First-principles data

When aqueous [IrCl5(H2O)]²⁻ (octahedral, singlet) is calculated with ωB97M-V/SMD//B3LYP-D4 with no outer waters, the lowest Wiberg bond order from Ir to Cl is 0.45, the highest Wiberg bond order from Ir to Cl is 0.56 and the Wiberg bond order from Ir to water is 0.28.